Compound & Space group & System & Theory & Remark & Result \\
\hline
Hf$_{2}$Pd & - & (100) thin film, thickness t ≈ 8 Å & DFT (PBE) & - & work function Φ 3.18 eV \\
Li3Pb & Fm-3m & neutral Li vacancy (next to 8 Li), 32-atom cell & LAK & - & mean density of states in a window of roughly ±0.4 eV centred on E$_{F}$ 0.319 states/eV per atom \\
CoPdSi$_{2}$ & P2$_{1}$/m, #11 & (010) surface, 6.6 Å thick & DFT (PBE) & - & mean density of states in a window of roughly ±0.2 eV centred on E$_{F}$ 0.586 states/eV per atom \\
ordered Ta$_{0.5}$Nb$_{0.5}$P & Pc, #7 & (010) surface, 9.4 Å thick & r2SCAN+SOC & doubtful: it includes the strain energy of another functional's geometry & surface energy σ 2.32 J m-2 \\
BaPbSr$_{2}$Hf$_{4}$O$_{12}$ & P4/mmm, #123 & - & SCAN & doubtful: it includes the strain energy of another functional's geometry & energy of mixing ΔE$_{mix}$ (reference states: BaSrHf$_{2}$O$_{6}$ and PbSrHf$_{2}$O$_{6}$, both in space group P4/mmm) -0.297 meV atom⁻¹ \\
ordered Sb$_{2}$Se$_{0.5}$Te$_{2.5}$ & C2/m, #12 & 2D sheet, layer count 1 & PET-OMat-S (machine-learned potential) & doubtful: it includes the strain energy of another functional's geometry & E$_{f}$ -0.16 eV per atom \\
MgBi$_{2}$TiO$_{6}$ & R3, #146 & neutral Ti-on-Bi antisite defect ($\mathrm{Ti_{Bi}}$) (site 2 of 2), 30-atom host supercell & DFT-LDA & - & calculated largest gap near E$_{F}$ 2.098 eV; calculated gap between the highest occupied and lowest unoccupied levels 0.033 eV \\
Bi$_{4}$Sb$_{2}$Te$_{9}$ & - & 2D sheet & hybrid DFT (HSE06) & - & conduction band minimum below the vacuum level 4.23 eV \\
PtCu$_{4}$ & R$\bar{3}$m, #166 & (10$\bar{1}$1) surface, 9.1 Å thick & DFT (r2SCAN) & - & calculated electronic band gap 0.00 eV \\
ordered CdTe$_{0.25}$Se$_{0.75}$ & P$\bar{4}$3m, #215 & - & PBE0 & - & calculated electronic band gap 1.83 eV \\
PbGeSSe & Pmn2$_{1}$, #31 & (100) surface, 4.0 Å thick & DFT (PBEsol) & - & surface energy σ 0.25 J m-2 \\
BiSbSe3 & Cm & - & PBE+D3(BJ) & - & V/N 27.2 Å³ per atom \\